First-principles data

HfTe<sub>6</sub>VZr [R3] was studied in r2SCAN+D3(BJ), where its formation energy per atom equals -0.8 eV/atom. Within r2SCAN+D3(BJ), Pd4Te3SeCl8 [Cm] is found to have a formation energy per atom of -0.6 eV/atom. Within rVV10+SOC, Hf<sub>3</sub>Ir<sub>6</sub>ScY<sub>2</sub> [Immm] is found to have a formation energy per atom of -0.8 eV/atom. Within PET-OMAD-S (machine-learned potential), Hf3TaAl2C2 [P-3m1] (P-3m1 order with 0% unlike pairs) is found to have a formation energy per atom of -0.7 eV/atom. AgAsF<sub>4</sub> [P4/mmm] was studied in DFT-HSE06, where its formation energy per atom equals -1.5 eV/atom. Within DFT-HSE06, Ge<sub>5</sub>Ta<sub>4</sub>V<sub>2</sub> [Ibam] is found to have a formation energy per atom of -0.4 eV/atom. Within DFT-r2SCAN, Ba<sub>6</sub>HgIn<sub>3</sub>Zn<sub>2</sub> [Immm] is found to have a formation energy per atom of -0.4 eV/atom. N<sub>3</sub>NbTi<sub>2</sub> [Immm] was studied in PET-MAD-S 1.6 (machine-learned potential), where its formation energy per atom equals -1.7 eV/atom.